Simulation summary

Calculations on blue gold (In2Au) (+1.8% [001]/[110] shear strain) with rev-vdW-DF2 (remark: doubtful: the k-mesh, or the interpolation on it, may be too coarse) yield a density of states within about 0.2 eV of the Fermi energy of 0.346 states/eV per atom and a mean Fermi speed of 11.39 10⁵ m/s.

Calculations on Al3AgCd4 (P4/mmm) with vdW-DF3-opt1 yield a density of states within about 0.2 eV of the Fermi energy of 0.371 states/eV per atom.

Calculations on L12 TaRh3 (Pm-3m) with DFT-LDA yield a density of states within about 0.2 eV of the Fermi energy of 0.544 states/eV per atom, a mean Fermi speed of 5.254 10⁵ m/s, a G_H of 177.2 GPa, a VRH-averaged elastic modulus E of 447.7 GPa, a C11 of 485.3 GPa and a C12 of 229.8 GPa.

With r2SCAN meta-GGA, we obtain for Sc3BiO (Pm-3m) a density of states within about 0.2 eV of the Fermi energy of 1.115 states/eV per atom.

Calculations on U3Si (I4/mcm) with r2SCAN+SOC yield a density of states within about 0.2 eV of the Fermi energy of 1.970 states/eV per atom and a ΔE relative to Pm-3m of -30.48 meV/atom.

With MN12-SX, we obtain for Pd2PtSc (P4/mmm) a density of states within about 0.2 eV of the Fermi energy of 0.334 states/eV per atom and a mean Fermi speed of 7.259 10⁵ m/s.

With DFT (PBEsol), we obtain for ordered Cs0.5Rb0.5CdBi (P4mm) a density of states within about 0.2 eV of the Fermi energy of 0.125 states/eV per atom, a G_H of 9.42 GPa, a VRH-averaged elastic modulus E of 24.11 GPa, a C11 of 39.50 GPa, a C12 of 10.53 GPa and a C13 of 11.32 GPa.

Calculations on Nb5Ta2 (I4/mmm) (biaxial ε_∥ = +2%, (001) plane) with OFR2 yield a density of states within about 0.2 eV of the Fermi energy of 1.511 states/eV per atom.